First-principles data

crystal & space group & system & method & remark & result \\
\hline
niobium monoarsenide (NbAs) & I4_1md & - & DFT (LDA) & - & shear modulus (Hill average) 89.34 GPa; Young's modulus (Hill average) 230.8 GPa; elastic constant C11 299.5 GPa; elastic constant C12 157.6 GPa; elastic constant C13 130.3 GPa; elastic constant C33 242.9 GPa \\
Sn2SSe & Pmn21 & -1% uniaxial strain along [001] & rev-vdW-DF2 & - & lattice constant a 4.130 Å; lattice constant b 11.54 Å; lattice constant c 4.352 Å; density 5.578 g/cm³; mean distance to the nearest neighbour 2.709 Å; shortest distance from S to its first shell of neighbours 2.634 Å \\
ordered In0.5AlGa0.5O3 & R3 & +2% biaxial strain parallel to (0001) & PBE+D3 & - & volume 10.2 Å³/atom \\
BaAu2 & P6/mmm & - & PW91 & doubtful & density of states within about 0.2 eV of the Fermi level 0.301 states/eV per atom; mean Fermi velocity 7.081 10⁵ m/s \\
monoclinic potassium chlorostannate & - & - & SCAN & doubtful: it includes the strain energy of another functional's geometry & energy relative to the Fm-3m structure -7.90 meV/atom \\
WReS3Te & P3m1 & - & PBE+D3(BJ) & - & density 8.626 g/cm³; mean distance to the nearest neighbour 2.453 Å; lattice constant a 3.287 Å; lattice constant c 12.22 Å; mean distance from the Re site to its 6 nearest neighbours 2.391 Å \\
ReNiP & Pnma & - & DFT-PBE & - & density 12.51 g/cm³; mean distance to the nearest neighbour 2.255 Å; lattice constant a 5.563 Å; lattice constant b 3.801 Å; lattice constant c 6.928 Å; mean distance from the Re site to its 13 nearest neighbours 2.716 Å \\
LiAu2Sb2 & I4/mmm & - & DFT-PBE & - & volume 25.7 Å³/atom \\
Pb2TiSnO6 & P4mm & -3.6% uniaxial strain along [001] & DFT-PBE & - & hole mass (harmonic mean over directions) 0.563 m_e \\
Cs3CuF5 & P4/mbm & +3% uniaxial strain parallel to [110] & PBEsol+U & - & largest spin moment on one atom 0.000 μB \\
YInN2 & P4/mmm & +2% uniaxial strain parallel to [110] & DFT-PBE & - & lattice constant a 3.431 Å; lattice constant c 4.790 Å; density 6.828 g/cm³; mean distance to the nearest neighbour 2.395 Å; shortest distance from Y to its first shell of neighbours 2.395 Å; longest distance from Y to its first shell of neighbours 2.456 Å \\
Ru7Ni & P4/mmm & - & WC & - & density of states within about 0.2 eV of the Fermi level 1.903 states/eV per atom \\
Al2ZrO5 & Cmcm & [100]–[001] shear strain: +2.25% & DFT-r2SCAN & - & mean distance to the nearest neighbour 1.882 Å; shortest distance from Zr to its first shell of neighbours 2.000 Å; longest distance from Zr to its first shell of neighbours 2.276 Å \\
IrPt & R-3m & +1.5% biaxial strain parallel to (10-10) & DFT-r2SCAN & without LO-TO splitting & highest zone-center phonon frequency 184 cm-1 \\
RuCoSnAl & P4mm & - & DFT-PBEsol & - & volume 13.9 Å³/atom \\
ordered AlSe0.75S0.25 & Pm & - & PBEsol+D3(BJ) & - & hole mass (harmonic mean over directions) 0.445 m_e \\